DFT results

r2SCAN+rVV10 run on hydroxylated (0001) surface of α-quartz SiO2 with 9.7 geminal Si-OH groups per nm², etch step (*O)2Si(OH)2 + HCOOH(g) → (*O)Si(OCHO)(OH)2 + *OH (HCOOH breaking the Si-O back bond), simulation cell of 1.44 nm² finished: Si-O distance at the transition state (a bond that the reaction forms) = 1.74 Å, O-H distance at the transition state (a bond that the reaction forms) = 0.99 Å, scissile O–H bond length in the transition structure = 1.66 Å, scissile Si–O bond length in the transition structure = 2.30 Å
LAK on r2SCAN geometries run on amorphous form of InGaZnO4, Zn atom (neighbours O at 1.89, 1.95 and 2.04 Å; H at 1.74 Å; nearest metal Ga at 3.02 Å; 1.74 Å from the defect) at an O vacancy holding one H (charge -1; as H on metal; the missing O was bonded to 1 In and 2 Zn; nearest metals Zn at 1.9 Å, In at 2.2 Å, Zn at 2.4 Å, Ga at 3.0 Å and Zn at 3.5 Å) (remark: such values missed their lab check; a learned potential made the glass; metals trap two of the electrons, and in HSE06 such forms are almost never as stable as charge +1) finished: ⁶⁷Zn quadrupole coupling C_Q (eQV_zz/h) = 23.5 MHz, EFG asymmetry parameter η = 0.32
r2SCAN+rVV10 on rescaled r2SCAN geometries run on CoAl (Pm-3m, #221), interstitial oxygen diffusion (remark: not checked against measurements; run without spin, though r2SCAN would give the crystal moments; the barrier differs much at the rougher settings that chose the path) finished: migration barrier for 3D diffusion without ZPE correction = 0.46 eV, 3D diffusion barrier with r2SCAN zero-point correction = 0.46 eV
transition-state theory on r2SCAN+rVV10 run on amorphous HfAl2O5 network, reaction Al-O + NH3 → Al-NH2 + H-O of one molecule with one Al-O bond, at a representative 1.79 Å Al–O bond, with the attacked Al coordinated by 4 O, and the leaving O by 1 Al and 2 Hf at 120° and 128° to that bond (remark: not checked against measurements; a learned potential made the glass; other bonds change too; may be several orders of magnitude too high; the search is unsure in glasses with a metal; includes the molecule's move from another atom, where it may react more easily; rough, as the saddle's unstable mode wasn't resolved; the attacked bond doesn't fully break; a higher saddle may lie on the way; no tunnelling or back reaction) finished: log10 of the rate constant in s⁻¹ from the pre-reaction complex at 25 °C = -29.0
ωB97M-V/SMD//B3LYP-D4 run on aqueous cleavage of the Si-O bond of SiF3-OSi(CH3)3 (a cluster model of a silylated oxide or low-k film) by HF, 1 M etchant, 3 more waters treated explicitly, associative channel (remark: this method missed its lab check) finished: relative electronic energy of the product complex (separated reactants set to zero) = -44.6 kJ/mol
r2SCAN+rVV10 run on Mg-substituted polar orthorhombic HfO2 with Mg on 3.12% of cation sites and 1.56% of the O sites vacant to compensate it, (111) film, +3% epitaxial strain, one Hf31MgO63 SQS supercell finished: Born effective charge Z* of Mg (average) = 2.27 e, Born effective charge Z* of Hf (average) = 5.16 e, Born effective charge Z* of O (average) = -2.58 e
B3LYP-D4/C-PCM run on the transition state in the aqueous cleavage of the Al-N bond of Al(OH)2(H2O)-NHAl(OH)2(H2O) (a cluster model of AlN) by HBr, 3 further explicit waters, etchant at 1 mol/L, its parts already together, direct path with no adduct; at this point: Al-Br forms and Al-N breaks finished: distance between the central Al and the leaving N = 2.944 Å, modulus of the imaginary frequency ω_i = 106 cm⁻¹, Al···Br distance for the bond being formed = 2.421 Å, bond angle between the attacking and departing groups = 179 °
r2SCAN+rVV10//rev-vdW-DF2 run on *SiN(C(CH3)(NCH3))(CH3) dissociation to *Me-amd + *Si on Ru(10-11), Me-amd: N,N'-dimethylacetamidinate (remark: the same calculation in rev-vdW-DF2 missed its lab check) finished: barrier height from the adsorbed reactant to the transition state = 0.78 eV
RPBE-D3//r2SCAN+rVV10 run on adsorbed AlCl3 on an unsupported MoS2 monolayer, not dissociated, surface concentration 0.72E14 cm-2 (remark: not checked against measurements; counts from the monomer, though the vapour can be largely dimers) finished: adsorption energy, defined as E(adsorbate/surface) − E(surface) − E(free adsorbate) = -0.81 eV
r2SCAN on r2SCAN+rVV10 geometries run on clean (110) surface of tungsten, C atom (in C8H10O2Ru; bonded to O and Ru, and to 3 W of the surface) of the adsorbed product of the step Ru(dmbd)(CO)3 → Ru(dmbd)(CO)2* + CO* (dmbd = 2,3-dimethylbutadiene), at a coverage of 0.88/nm² (remark: the product may have lower forms) finished: Q_Bader of C (ground state) = -0.21 e, final-state Bader charge of C, including the core-hole charge = -0.72 e, number of electrons gained by the adsorbate on core-hole formation from Bader analysis, which overestimates the charge transfer = 1.04
harmonic transition-state theory on rev-vdW-DF2 run on cyclo[C(CH3)(O)CHCHCHCHCH]* → CH3C(O)CHCHCHCHCH* on Mo(110) (remark: this method missed its lab check on barriers) finished: log10 of the forward rate constant in s⁻¹ at 200 °C = 8.6, log10 of the forward rate constant in s⁻¹ at 300 °C = 9.4, log10 of the forward rate constant in s⁻¹ at 400 °C = 10.0, log10 k_r (s⁻¹) for the reverse reaction at 300 °C = 4.3
ωB97X-D3(BJ) run on exchange reaction RuCl4(g) + AlH3(g) → RuHCl3(g) + AlH2Cl(g) finished: r(Al-H) for the reacting bond of reactant 2 = 1.59 Å, Mayer bond order of the reacting Al-H bond in the second reactant = 0.95, aluminum partial charge in reactant 2 (Hirshfeld scheme) = 0.49 e
optB86b-vdW run on a stack of MoS2, WS2 and MoS2 (bottom to top) in AbA CaC AcA stacking, sites lettered from the bottom, anions in capitals, strained to a common lattice (remark: not checked against measurements) finished: VBM relative to the vacuum level above = -5.474 eV, CBM vs. vacuum (top surface) = -4.364 eV
harmonic transition-state theory on r2SCAN+rVV10//rev-vdW-DF2 run on SiH2F2* -> SiH2F* + F* on IrSi(011) with Si termination, in the b < a < c setting (remark: the same calculation in rev-vdW-DF2 missed its lab check on barriers; the path may rise further; only an estimate, as no saddle converged) finished: log10 of the forward rate constant in s⁻¹ at 200 °C = 7.9, log10 of the forward rate constant in s⁻¹ at 300 °C = 8.6, log10 of the forward rate constant in s⁻¹ at 400 °C = 9.0, log10 of the reverse rate constant in s⁻¹ at 300 °C, per site at unit coverages = -6.4, log10 of the reactive uptake coefficient per gas-surface collision at T = 300 °C = -3.8
harmonic transition-state theory on RPBE//rev-vdW-DF2 run on elementary step CH3N(C)CH3* → N(CH3)2* + C* on RhAl(110) with mixed Al/Rh termination finished: log10 of the forward rate constant in s⁻¹ at 200 °C = -7.8, log10 of the forward rate constant in s⁻¹ at 300 °C = -4.3, log10 of the forward rate constant in s⁻¹ at 400 °C = -1.8, log10 of the reverse rate constant in s⁻¹ at 300 °C, per site at unit coverages = 13.1
r2SCAN-D4//ωB97X-D3(BJ) run on gas-phase ligand exchange Si(CH3)3(N(CH3)2) + Si2H6 → SiH(CH3)3 + CH3N(CH3)SiH2SiH3 (remark: not checked against measurements) finished: 298 K reaction enthalpy = 16.4 kJ/mol
ωB97M-V//r2SCAN+rVV10 with a CCSD(T) cluster correction run on Si(111) with every top Si atom bearing a single H, etch step (*Si)3SiH + HF(g) + NH3(g) → (*Si)3SiF + H2(g) + NH3(g) (HF replacing H, with NH3 as the proton's relay), surface area of 1.15 nm² per cell (remark: r2SCAN+rVV10 missed its lab check on barriers) finished: barrier height measured from the adsorbed state = 0.93 eV, transition state energy with respect to the separated reactants = 0.19 eV, reverse barrier height referenced to the adsorbed products = 1.32 eV
B2GP-PLYP-D3(BJ)//ωB97X-D3(BJ) run on the gas-phase dissociation ZnCl(iPr-amd) → Zn(iPr-amd) + Cl, iPr-amd: N,N'-diisopropylacetamidinato (remark: not checked against measurements) finished: bond dissociation energy at 0 K = 4.66 eV
B2GP-PLYP-D3(BJ)//ωB97X-D3(BJ) run on electron-impact ion-pair formation from gas-phase MoO2Br2 giving MoO2Br⁺ and Br⁻ (remark: not checked against measurements) finished: thermochemical threshold at 0 K = 9.49 eV
ωB97X-D3(BJ) run on gaseous HfF4(OH2), name: aquatetrafluorohafnium finished: smallest hafnium–fluorine internuclear separation (central atom to ligand) = 1.910 Å, largest Hf–F separation between centre and ligand = 1.933 Å, d(Hf–O) = 2.365 Å, minimum bond angle θ(F–Hf–F) = 100 °, largest angle subtended at Hf by two F atoms = 120 °, smallest F–Hf–O bond angle = 76 °
harmonic transition-state theory on RPBE//rev-vdW-DF2 run on the reaction BOC(CH3)(CHC(CH3)(O))* → acac* + B* on Co(0001), acac: acetylacetonate (remark: only an estimate, as no saddle converged) finished: log10 of the forward rate constant in s⁻¹ at 200 °C = -8.6, log10 of the forward rate constant in s⁻¹ at 300 °C = -4.9, log10 of the forward rate constant in s⁻¹ at 400 °C = -2.2, log10 of the reverse rate constant in s⁻¹ at 300 °C, per site at unit coverages = 3.2
RPBE//rev-vdW-DF2 run on CH(O)CH2CH2CHCHCH2CH2CH ring adsorbed on Ir(211) (remark: the same calculation in rev-vdW-DF2 missed its lab check) finished: formation energy relative to H2O(g), CH4(g) and H2(g) = 8.91 eV
r2SCAN-D4/SMD//B3LYP-D4 run on reaction Si(OH)3-SiH3 + H2O (Si-Si cleavage, aqueous, Si cluster model), 2 additional explicit water molecules, pure water, associative mechanism (remark: this method missed its lab check; a structure keeps a stray imaginary mode) finished: relative free energy ΔG of the bond-cleaved intermediate Int3 bearing a new group on the centre at 25 °C (separated reactants taken as zero) = 72.8 kJ/mol
DFT (r2SCAN) run on a-InGaZnO (In:Ga:Zn = 2:1:1), O atom (neighbours Ga at 2.03 Å (which has 5 O), In at 2.03 Å (4 O), In at 2.14 Å (5 O), In at 2.39 Å (7 O); 2.75 Å from the defect) at an O vacancy (charge +2; the missing O was bonded to 3 In and 1 Zn; nearest metals In at 2.4 Å, Zn at 2.5 Å, In at 2.6 Å, In at 2.6 Å and In at 3.4 Å) (remark: such values missed their lab check; a learned potential made the glass) finished: C_Q (e²qQ/h) of ¹⁷O = 3.61 MHz, EFG asymmetry parameter η = 0.34